Calculated properties

Compound & Symmetry & System & Theory & Remark & Result \\
\hline
Pt4CuGa & C2/m & (100) surface, 11.0 Å film & HISS & - & work function φ 5.74 eV \\
(100)-oriented tetragonal AgCl$_2$Cs surface & - & film thickness 12.4 Å & WC & - & valence band maximum below the vacuum level 5.22 eV \\
K2MgH4Cr2O10 & P-1 & Ta substituting for Cr, 1 in 6 & r2SCAN+rVV10 & - & total spin magnetic moment of the cell 1 μ_B; maximum spin magnetic moment on a single atom 0.780 μ_B \\
Ge$_2$SSe$_7$Sn$_2$ & P1 & In atom occupying a Ge lattice site (In$_\text{Ge}$) (next to 6 Se), sublattice concentration 1/4 & MACE-MPA-0+D3(BJ) (machine-learned potential) & - & ΔE$_{sub}$ -0.40 eV \\
MgNaO$_2$Rb & C2/c & - & PBEsol & - & incompressibility 54 GPa \\
Cu$_4$GaGd & F$\bar{4}$3m & - & r²SCAN & - & average volume per atom 14.8 A^3/atom \\
(001)-oriented AlAu surface & P4/nmm & film thickness 5.3 Å & r²SCAN & - & surface energy per unit area 0.85 J/m2 \\
V3W2Mo3 & Immm & (010) surface, 10.9 Å film & r2SCAN+SOC & doubtful: it includes the strain energy of another functional's geometry & surface energy per unit area 3.10 J/m2 \\
CaRu2As2 & I4/mmm & Sb substituting for As, 1 in 10 & LAK & doubtful: it includes the strain energy of another functional's geometry & ΔE$_{sub}$ 0.83 eV \\
OPdSc$_3$ & I4/mcm & - & PBEsol & - & average volume per atom 15.9 A^3/atom \\
Ni$_4$Zn & I4/m & - & PBEsol & - & average volume per atom 10.8 A^3/atom \\
(11$\bar{2}$0)-oriented CScSeY surface & R3m & film thickness 5.4 Å & r2SCAN+rVV10 & - & valence band maximum below the vacuum level 3.65 eV \\
La$_2$MgMnO$_6$ & R$\bar{3}$ & Cu atom occupying a Mg lattice site (Cu$_\text{Mg}$), sublattice concentration 1/4 & PBEsol+DMFT & - & largest screened d-shell local moment in the paramagnetic phase 2.943 μ_B; largest instantaneous d-shell magnetic moment 3.145 μ_B \\
Al$_3$As$_4$In$_4$P$_3$ & Cm & Ge atom occupying an Al lattice site (Ge$_\text{Al}$) (site 2 of 3), sublattice concentration 1/9 & LDA & doubtful & total spin magnetic moment of the cell 0.000 μ_B; maximum spin magnetic moment on a single atom 0.000 μ_B \\
Ti2Ni3CuAl2 & P3m1 & Pd substituting for Ni (next to 3 Al, 1 Cu, 3 Ni and 4 Ti), 1 in 12 & HSE06 & - & density of states N(E) averaged over approximately E$_F$ ± 0.4 eV 0.378 states/eV per atom \\
GePdPt & P3m1 & - & PBEsol & - & min. optical phonon freq. at Γ (imag. as negative) 80.13 cm⁻¹ \\
Ti2ZnN & P63/mmc & - & HSEsol & - & density of states N(E) averaged over approximately E$_F$ ± 0.4 eV 0.337 states/eV per atom \\
Br$_4$Cs$_2$InK & P2/m & neutral K interstitial (K$_\text{i}$), 32-atom supercell & r²SCAN & - & total spin magnetic moment of the cell 1 μ_B; maximum spin magnetic moment on a single atom 0.128 μ_B \\
(11$\bar{2}$0)-oriented HfP$_2$Sr surface & R3m & film thickness 5.7 Å & HSE06 & - & theoretical smallest direct gap 0.640 eV \\
ScNb2B4 & Immm & (100) surface, 7.8 Å film & N12 & - & work function φ 3.56 eV \\
B$_2$FeW$_2$ & P4/mbm & C atom occupying a B lattice site (C$_\text{B}$), sublattice concentration 1/12 & HSE06 & - & density of states N(E) averaged over approximately E$_F$ ± 0.4 eV 0.338 states/eV per atom; spin polarization P close to the Fermi level 14.38 %; total spin magnetic moment of the cell 16.5 μ_B; maximum spin magnetic moment on a single atom 2.646 μ_B \\
F$_6$RaSr$_2$ & I4/mmm & - & HSE06 & - & theoretical maximum gap around the Fermi energy 7.981 eV; theoretical electronic gap between occupied and empty levels 7.981 eV \\
C$_3$NbTa$_2$ & P$\bar{3}$m1 & neutral Nb vacancy (V$_\text{Nb}$), 48-atom supercell, elemental reference states & SevenNet-0 (machine-learned potential) & - & energy of formation 3.19 eV \\
(110)-oriented half-Heusler HfPbPt surface & - & film thickness 11.3 Å & PET-MAD-S 1.6 (machine-learned potential) & - & surface energy per unit area 1.56 J/m2 \\
Cd$_2$MgTe$_6$Zn$_3$ & Pm & - & HSE06 & - & cell parameter a 7.762 Å; lattice parameter b 4.473 Å; c lattice constant 11.01 Å \\
(100)-oriented PdZn$_3$ surface & I4/mmm & film thickness 3.7 Å & r2SCAN+SOC & - & theoretical band gap 0.00 eV \\
Mn6Rh5Pd & Cmmm & (010) surface, 19.1 Å film & HSE06 & doubtful: it includes the strain energy of another functional's geometry & surface energy per unit area 1.83 J/m2 \\
Ge$_5$SnTe$_6$ & Cm & neutral Sn-on-Te antisite (Sn$_\text{Te}$) (site 5 of 6), 36-atom supercell & r²SCAN & - & theoretical maximum gap around the Fermi energy 0.454 eV; theoretical electronic gap between occupied and empty levels 0.000 eV \\
In$_4$P$_3$Sb & R3m & neutral P vacancy (V$_\text{P}$) (site 3 of 3), 32-atom supercell & mBEEF & - & theoretical electronic gap between occupied and empty levels 0.000 eV \\
Sc2PAs & P63/mmc & - & HSE06 & - & theoretical band gap 0.00 eV \\
Cu$_3$NiPt$_2$ & - & (001)-oriented film, slab thickness of about 11 Å, indexed in the ordered cell, Cu atoms nearest the surface replaced with Co & HSE06 & - & net magnetic moment μ 0.63 Bohr magnetons per atom \\
AlIn$_7$P$_8$ & Fmm2 & neutral P interstitial (P$_\text{i}$), 32-atom supercell, elemental reference states & PBEsol & doubtful & energy of formation 3.01 eV \\